{"compound": "cyclopentadienyl on the Mo(321) surface", "system": "supercell area of 1.67 nm²", "method": "rev-vdW-DF2", "remark": "not checked against measurements", "ΔE_f per adsorbate at 0.6 nm^-2 vs. CH₄(g) and H₂(g), mean [eV]": 3.09, "ΔE_f per adsorbate at 1.2 nm^-2 vs. CH₄(g) and H₂(g), mean [eV]": 3.27, "ΔE_f per adsorbate at 1.8 nm^-2 vs. CH₄(g) and H₂(g), mean [eV]": 3.33, "ΔE_f per adsorbate at 2.4 nm^-2 vs. CH₄(g) and H₂(g), mean [eV]": 3.39, "ΔE_f per adsorbate at 3.0 nm^-2 vs. CH₄(g) and H₂(g), mean [eV]": 3.56, "ΔE_f per adsorbate at 3.6 nm^-2 vs. CH₄(g) and H₂(g), mean [eV]": 3.85}